Simulation summary

According to r2SCAN+rVV10, m-phase ZrO2 (P21/c) with a cerium content of 6.25% of all cations (Zr30Ce2O64 SQS supercell, one configuration, matched to the polar phase's (111) plane at +1% biaxial strain, own lowest-energy orientation) has an effective coordination number of Ce of 6.6, a mean bond length of Ce of 2.249 Å, an effective coordination number of Zr of 6.7, a mean bond length of Zr of 2.139 Å, an effective coordination number of O of 3.3 and a mean bond length of O of 2.140 Å.